Calculated properties

Calculations on the Σ33(225)[1-10] symmetric tilt GB in bcc Mo with DFT-r2SCAN yield a radius of the largest empty sphere, measured to the nearest atom center of 2.15 Å.

With DFT-r2SCAN, we obtain for charge-compensated Al-doped tetragonal ZrO2 (P42/nmc) with Al on 12.5% of cation sites and vacancies on 3.12% of O sites (σ = 0, single SQS configuration, Zr28Al4O62) (remark: not checked against measurements; the tetragonal cell is distorted, and is tetragonal only on average) a minimum pseudocubic lattice parameter of 5.059 Å, a second-longest pseudocubic lattice parameter of 5.089 Å and a max(a_pc, b_pc, c_pc) of 5.174 Å.

Calculations on an O atom (neighbours In at 2.07 Å (which has 5 O), In at 2.10 Å (6 O), In at 2.13 Å (6 O); 2.88 Å from the defect) at an O vacancy (charge 0; the missing O was bonded to 3 In; nearest metals In at 1.9 Å, In at 2.0 Å, In at 2.3 Å, In at 3.5 Å and In at 3.8 Å) in amorphous In-Ga-Zn-O (In:Ga:Zn = 10:1:1) (convolved with a 1 eV broadening function, energies calibrated on the observed peak of ZnO) with r2SCAN with half a core hole (remark: such values missed their lab check; a learned potential made the glass; it may ionize in a larger cell) yield an O K-edge absorption onset at a cross section of 0.25 Mb of 530.51 eV, a centroid energy of the O K-edge absorption spectrum between 528 and 548 eV of 538.12 eV, an energy position of peak 1 of 2 in the O K-edge X-ray absorption near-edge structure of 534.0 eV and an energy position of oxygen K-edge XANES peak 2 of 2 of 539.4 eV.

With transition-state theory on r2SCAN+rVV10, we obtain for one Ne atom in amorphous Nb2O5 (remark: not checked against measurements; a learned potential made the glass; uncertain by an order of magnitude or more; a real film may be far more permeable; in some cells the top is approximate, as no saddle converged) a lg P at 25 °C (permeability P in mol/(m·s·Pa), dilute permeant, median over 5 cells) of -27.6, a lg P at 200 °C (permeability P in mol/(m·s·Pa), dilute permeant, median over 5 cells) of -22.4 and a lg P at 400 °C (permeability P in mol/(m·s·Pa), dilute permeant, median over 5 cells) of -19.8.